{"compound": "a-InGaZnO₄ (cooling rate 3 K/ps)", "system": "O atom (neighbours Ga at 1.87 Å (which has 4 O), Ga at 1.95 Å (6 O), In at 2.07 Å (5 O)), defect-free, quenched sample 5, 1 eV broadening, energy scale calibrated to ZnO's measured peak", "method": "r2SCAN with a full core hole", "remark": "such values missed their lab check; a learned potential made the glass", "oxygen K-edge photoabsorption onset (defined by σ reaching 0.25 Mb) [eV]": 532.17, "O K-edge XAS intensity-weighted average energy (IWAE, 528–548 eV) [eV]": 538.67, "position of the 1st of 4 absorption peaks at the O K edge [eV]": 535.1, "position of the 2nd of 4 oxygen K-edge absorption peaks [eV]": 537.1, "hν at O K-edge XAS peak 3 of 4 [eV]": 540.2, "O K-edge XANES peak energy (peak 4 of 4) [eV]": 547.1}
{"compound": "a-InGaZnO (In:Ga:Zn = 1:4:1)", "system": "O atom (neighbours Ga at 1.79 Å (which has 4 O), Ga at 1.88 Å (5 O), Ga at 2.21 Å (5 O); 3.57 Å from the defect) at an O vacancy (charge +2; the missing O was bonded to 1 In, 2 Ga and 1 Zn; nearest metals In at 2.4 Å, Ga at 2.5 Å, Zn at 2.7 Å, Ga at 2.8 Å and Zn at 3.2 Å), 1 eV broadening, energy scale calibrated to ZnO's measured peak", "method": "LAK with a full core hole on r2SCAN geometries", "remark": "such values missed their lab check; a learned potential made the glass; includes a lasting rearrangement of the glass", "oxygen K-edge photoabsorption onset (defined by σ reaching 0.25 Mb) [eV]": 531.87, "O K-edge XAS intensity-weighted average energy (IWAE, 528–548 eV) [eV]": 538.76, "position of the 1st of 3 absorption peaks at the O K edge [eV]": 534.0, "position of the 2nd of 3 oxygen K-edge absorption peaks [eV]": 538.5, "hν at O K-edge XAS peak 3 of 3 [eV]": 542.8}
{"compound": "a-InGaZnO (In:Ga:Zn = 2:3:1)", "system": "O atom (neighbours Ga at 1.88 Å (which has 5 O), Ga at 1.89 Å (4 O), Zn at 2.10 Å (4 O), Zn at 2.12 Å (6 O)), defect-free, quenched sample 1, 1 eV broadening, energy scale calibrated to ZnO's measured peak", "method": "LAK with a full core hole on r2SCAN geometries", "remark": "such values missed their lab check; a learned potential made the glass", "oxygen K-edge photoabsorption onset (defined by σ reaching 0.25 Mb) [eV]": 532.25, "O K-edge XAS intensity-weighted average energy (IWAE, 528–548 eV) [eV]": 538.85, "position of the 1st of 4 absorption peaks at the O K edge [eV]": 534.6, "position of the 2nd of 4 oxygen K-edge absorption peaks [eV]": 538.0, "hν at O K-edge XAS peak 3 of 4 [eV]": 540.3, "O K-edge XANES peak energy (peak 4 of 4) [eV]": 545.2}
{"compound": "amorphous indium-gallium oxide (1:2 In:Ga)", "system": "O atom (neighbours Ga at 1.84 Å (which has 4 O), In at 2.07 Å (5 O), In at 2.16 Å (6 O)), defect-free, quenched sample 7, 1 eV broadening, energy scale calibrated to ZnO's measured peak", "method": "r2SCAN with half a core hole", "remark": "such values missed their lab check; a learned potential made the glass", "oxygen K-edge photoabsorption onset (defined by σ reaching 0.25 Mb) [eV]": 531.92, "O K-edge XAS intensity-weighted average energy (IWAE, 528–548 eV) [eV]": 538.75, "position of the 1st of 3 absorption peaks at the O K edge [eV]": 534.2, "position of the 2nd of 3 oxygen K-edge absorption peaks [eV]": 537.6, "hν at O K-edge XAS peak 3 of 3 [eV]": 539.4}